Computed values

- substitutional Sn on Si sites at the (110) twin boundary of MnP-type NiSi, one Si atom replaced by solute per 0.68 nm² of GB, 1.0 Å from the boundary plane: DFT (r2SCAN) (remark: not checked against measurements) solute segregation energy, referenced to a substitutional site in bulk NiSi (negative values favour segregation) 0.43 eV